First-principles data

## Ga6Al2P2SiSb5 in P1, close pair
rMS-RPBEl results
remark: doubtful: it includes the strain energy of another functional's geometry
E(pair) − E(isolated defects): 0.137 eV

## Sc9SbGe6 in P-6, close pair
PET-OMat-S (machine-learned potential) results
E(pair) − E(isolated defects): 0.522 eV

## Ag2BC11F10 in #8, close pair
r2SCAN+D3(BJ) results
remark: doubtful: the reference from which the result counts may be unsound
E(pair) − E(isolated defects): -2.038 eV

## WSi5C5N in #1, middle pair
HISS results
remark: doubtful: it includes the strain energy of another functional's geometry
E(pair) − E(isolated defects): 0.066 eV

## Ca4Ta4SO13 in #25, middle pair
r2SCAN+rVV10 results
remark: doubtful: it includes the strain energy of another functional's geometry
E(pair) − E(isolated defects): -2.274 eV

## Ti4Nb4Mo7Pb in Imma, far pair
vdW-DF3-opt1 results
remark: doubtful: it includes the strain energy of another functional's geometry
E(pair) − E(isolated defects): 0.438 eV

## Ga2Al5SiP2Sb6 in Cm, close pair
DFT-LDA results
remark: doubtful: it includes the strain energy of another functional's geometry
E(pair) − E(isolated defects): -0.157 eV

## Al5SiAs2Sb4 in #1, close pair
r2SCAN+rVV10 results
remark: doubtful: it includes the strain energy of another functional's geometry
E(pair) − E(isolated defects): 0.024 eV

## Ag9PdCu6 in #6, close pair
EAM (force field) results
E(pair) − E(isolated defects): -0.084 eV

## Ta6VMo5C2N6 in #8, far pair
PET-OMAD-S (machine-learned potential) results
E(pair) − E(isolated defects): 0.239 eV

## Sc4Cu4PO7 in Cm, close pair
r2SCAN meta-GGA results
remark: doubtful: the cells may differ in a second way, such as a distortion that only some of them made, so their differences needn't come from the stated change
E(pair) − E(isolated defects): -2.357 eV

## Cd2Al7GeAs8S2 in #8, far pair
DFT-LDA results
remark: doubtful: it includes the strain energy of another functional's geometry
E(pair) − E(isolated defects): -0.005 eV

## HfNb5Mn4Ru2 in I4mm, close pair
BEEF-vdW results
remark: doubtful: it includes the strain energy of another functional's geometry
E(pair) − E(isolated defects): -0.248 eV

## In3Ga6As8Te in #8, close pair
HSE06 hybrid DFT results
remark: doubtful: it includes the strain energy of another functional's geometry
E(pair) − E(isolated defects): 0.196 eV

## ordered Mg1.75Cd0.25GeO4 in #10, far pair
PET-OMAD-S (machine-learned potential) results
E(pair) − E(isolated defects): 0.062 eV

## Au2SiSb5Se6 in Cm, far pair
GGA-PBEsol results
remark: doubtful: the reference from which the result counts may be unsound
E(pair) − E(isolated defects): 0.202 eV

## Ta4PdIr11 in #38, close pair
MACE-MPA-0 (machine-learned potential) results
E(pair) − E(isolated defects): -0.065 eV

## In4Al7GeP12 in P1, middle pair
r2SCAN meta-GGA results
remark: doubtful: the reference from which the result counts may be unsound
E(pair) − E(isolated defects): -0.226 eV

## Ir8SiO15 in P1, middle pair
PET-OMAD-S (machine-learned potential) results
E(pair) − E(isolated defects): -0.563 eV

## B24AuSi7 in #1, middle pair
CHGNet 0.3.0 (machine-learned potential) results
remark: doubtful: the cell isn't fully relaxed
E(pair) − E(isolated defects): -0.189 eV

## Ag5SnP2Se8 in #1, middle pair
HSE06 hybrid DFT results
remark: doubtful: it includes the strain energy of another functional's geometry
E(pair) − E(isolated defects): -0.436 eV

## IrPt11Ag4 in #123, middle pair
r2SCAN+SOC results
remark: doubtful: it includes the strain energy of another functional's geometry
E(pair) − E(isolated defects): 0.045 eV

## Bi2CN17 in P1, close pair
r2SCAN+D4 results
remark: doubtful: it includes the strain energy of another functional's geometry
E(pair) − E(isolated defects): -1.575 eV

## LuCd8S9 in #8, middle pair
GGA-PBEsol results
remark: doubtful
E(pair) − E(isolated defects): 0.321 eV

## Ta6GeSe11 in #157, middle pair
HSE06+D3(BJ) results
remark: doubtful: it includes the strain energy of another functional's geometry
E(pair) − E(isolated defects): -0.393 eV

## Y2Pd6PS7 in Cm, close pair
optB88-vdW results
remark: doubtful: it includes the strain energy of another functional's geometry
E(pair) − E(isolated defects): -0.015 eV

## Ti7BiGa4N4 in #164, far pair
PET-OMAD-S (machine-learned potential) results
E(pair) − E(isolated defects): 0.353 eV

## Ta5CdS12 in #143, far pair
MACE-MPA-0 (machine-learned potential) results
remark: doubtful: it includes the strain energy of another functional's geometry
E(pair) − E(isolated defects): -0.232 eV

## Ni2B2ClF9 in P1, far pair
HISS results
remark: not the ground state; doubtful: it includes the strain energy of another functional's geometry
E(pair) − E(isolated defects): 0.548 eV

## Bi6S11I in #1, middle pair
r2SCAN+D3(BJ) results
E(pair) − E(isolated defects): -1.016 eV

## InSn5O3F3Br3 in #1, middle pair
DFT-LDA results
remark: doubtful: it includes the strain energy of another functional's geometry
E(pair) − E(isolated defects): -0.405 eV

## Hf6Ta4Ga5Ge in C2/m, close pair
PET-OMat-S (machine-learned potential) results
E(pair) − E(isolated defects): -0.007 eV